First-principles data

Formula & Symmetry & Functional & Remark & Result \\
\hline
rhombohedral iron cobalt germanide (Fe$_6$CoGe) & R-3m & r2SCAN & - & quadrupole coupling size (Ge) 4.29 MHz; highest NQR line (Ge) 0.715 MHz \\
monoclinic Ta$_2$CrTe$_2$Se$_4$ & Pc & r2SCAN+rVV10 & - & energy of formation -0.7 eV/atom \\
Ti6NiAl2 & P-62m & r2SCAN & metallic, and in good metals electrons carry most of the heat & bulk over shear modulus 1.77; longitudinal sound speed 7.07 km/s; transverse sound speed 4.01 km/s; mean sound speed 4.46 km/s; Debye temperature 526 K; minimum lattice thermal conductivity 1.3 W/(m K) \\
tetragonal thulium silver sulfide (TmAgS$_2$) & I4$_1$md & r2SCAN & - & mean Bader charge (Ag) 0.46 e; mean Bader charge (Tm) 2.00 e; mean Bader charge (S) -1.23 e \\
trigonal lithium strontium iridium fluoride (LiSrIrF$_6$) & P312 & r2SCAN shifted to the HSE06 gap & - & onset of direct absorption at 1 per μm 4.85 eV; computed onset above band gap 0.08 eV; onset of direct absorption at 10 per μm 8.81 eV; direct absorption at 589 nm 0.00 per μm; efficiency of an ideal solar cell 0.5 μm thick by direct absorption 0.0 % \\
monoclinic VSbS$_2$ & C2/c & r2SCAN & - & field gradient Vzz (V) -4.24 ×10²¹ V/m²; field gradient's asymmetry (V) 0.52; quadrupole coupling size (V) 5.33 MHz; highest NQR line (V) 1.11 MHz; field gradient Vzz (Sb) 26.3 ×10²¹ V/m²; field gradient's asymmetry (Sb) 0.07 \\
tetragonal HfNiAsO$_6$ & P4$_2$nm & r2SCAN+U & - & Curie Weiss temperature 53 K \\
CuMgPtO4 & Imma & r2SCAN shifted to the HSE06 gap & - & onset of direct absorption at 1 per μm 3.27 eV; computed onset above band gap 0.11 eV; onset of direct absorption at 10 per μm 3.40 eV; direct absorption at 589 nm 0.00 per μm; efficiency of an ideal solar cell 0.5 μm thick by direct absorption 2.4 % \\